According to r2SCAN, NpNiSn in Pnma has a states at Fermi level with spin-orbit coupling of 0.71 per eV per atom.
According to r2SCAN, Ca3Ag4Sn2 in C2/m has a states at Fermi level with spin-orbit coupling of 0.53 per eV per atom.
According to r2SCAN+U+rVV10, AuVI6 in C2/m has a states at Fermi level with spin-orbit coupling of 0.46 per eV per atom.
At the r2SCAN level, CuCoIrS4 in Imma shows a states at Fermi level with spin-orbit coupling of 0.56 per eV per atom and a cohesive energy with spin-orbit coupling of 4.31 eV/atom.
According to r2SCAN+rVV10, MgSn2As2 in R-3m has a states at Fermi level with spin-orbit coupling of 0.22 per eV per atom.
At the r2SCAN level, BaZn3Sn3 in R-3m shows a states at Fermi level with spin-orbit coupling of 0.36 per eV per atom.
At the r2SCAN level, Pd3PtAg2 in P21/m shows a states at Fermi level with spin-orbit coupling of 0.94 per eV per atom.
According to r2SCAN, BaSrPt8B2 in P6/mmm has a states at Fermi level with spin-orbit coupling of 0.43 per eV per atom.
According to r2SCAN, Co14NiPt in Amm2 has a states at Fermi level with spin-orbit coupling of 0.80 per eV per atom and a cohesive energy with spin-orbit coupling of 4.65 eV/atom.
According to r2SCAN, La2Mg4AgAu in Amm2 has a states at Fermi level with spin-orbit coupling of 0.60 per eV per atom.
According to r2SCAN, ScNb2Pt9 in P4/mmm has a states at Fermi level with spin-orbit coupling of 0.67 per eV per atom and a cohesive energy with spin-orbit coupling of 6.03 eV/atom.
At the r2SCAN level, Ca2Pt4Sn3Bi in P-4m2 shows a states at Fermi level with spin-orbit coupling of 0.43 per eV per atom.
According to r2SCAN, CaLa2Sn2 in P4/mbm has a states at Fermi level with spin-orbit coupling of 0.41 per eV per atom.
At the r2SCAN+rVV10 level, Pd3Te4 in Fd-3m shows a states at Fermi level with spin-orbit coupling of 0.61 per eV per atom.
According to r2SCAN, SrScPt2Al in I-4m2 has a states at Fermi level with spin-orbit coupling of 0.54 per eV per atom.
At the r2SCAN level, LaPd2Au in R-3m shows a states at Fermi level with spin-orbit coupling of 0.39 per eV per atom.
At the r2SCAN level, Ba2CoAuN in P4/mmm shows a states at Fermi level with spin-orbit coupling of 0.44 per eV per atom.
According to r2SCAN, TiMn6Sn6 in P6/mmm has a states at Fermi level with spin-orbit coupling of 0.85 per eV per atom.
According to r2SCAN, HfNi4Al in F-43m has a states at Fermi level with spin-orbit coupling of 0.63 per eV per atom and a cohesive energy with spin-orbit coupling of 5.13 eV/atom.
According to r2SCAN, Sr2Ir3PtSb4 in P-4m2 has a states at Fermi level with spin-orbit coupling of 0.47 per eV per atom.
At the r2SCAN level, Co3Ni2Pt2 in C2/m shows a states at Fermi level with spin-orbit coupling of 0.88 per eV per atom and a cohesive energy with spin-orbit coupling of 4.84 eV/atom.
According to r2SCAN, SbAs3 in Pmm2 has a states at Fermi level with spin-orbit coupling of 0.08 per eV per atom.
At the r2SCAN level, Y3TaRu4 in P4/mmm shows a states at Fermi level with spin-orbit coupling of 0.36 per eV per atom and a cohesive energy with spin-orbit coupling of 5.90 eV/atom.
At the r2SCAN level, Mg2Pd7Sb2 in Imm2 shows a states at Fermi level with spin-orbit coupling of 0.33 per eV per atom.